At the CCSD(T) with measured sublimation enthalpies level, the reaction Ir(MeCp)(cod)(g) + 75/4 O2(g) → Ir(s) + 14 CO2(g) + 19/2 H2O(g) (cod: 1,5-cyclooctadiene) shows a change in enthalpy on reaction, ΔH, at 298 K of -83.16 eV. At the ωB97M(2) with measured sublimation enthalpies level, the reaction Ru(CH3)Cp(CO)2(g) + 14 N2O(g) → Ru(s) + 8 CO2(g) + 4 H2(g) + 14 N2(g) (remark: the same calculation in ωB97M-V missed its lab check) shows a change in enthalpy on reaction, ΔH, at 298 K of -42.08 eV. At the ωB97M(2) with measured sublimation enthalpies level, the reaction Rh(hfac)(CO)2(g) + 7 H2O(g) → Rh(s) + CF3CHO(g) + 5 CO2(g) + 11/2 H2(g) + 3 HF(g) (hfac: hexafluoroacetylacetonate) (remark: the same calculation in ωB97M-V missed its lab check) shows a change in enthalpy on reaction, ΔH, at 298 K of 0.18 eV. According to ωB97M(2) with measured sublimation enthalpies, the reaction MoO2Br2(g) + 3 CH3OH(g) → Mo(s) + 3 HCHO(g) + 2 HBr(g) + 2 H2O(g) (remark: the same calculation in ωB97M-V missed its lab check) has a change in enthalpy on reaction, ΔH, at 298 K of 2.95 eV. According to ωB97M-V with measured sublimation enthalpies and rev-vdW-DF2's formation energy of the solid, the reaction Ni(Me-amd)2(g) + 2/3 Si3H8(g) → NiSi2(s) + 2 HMe-amd(g) + 5/3 H2(g) (HMe-amd: N,N'-dimethylacetamidine, Me-amd: N,N'-dimethylacetamidinate) (remark: this method missed its lab check) has a change in enthalpy on reaction, ΔH, at 298 K of -3.12 eV.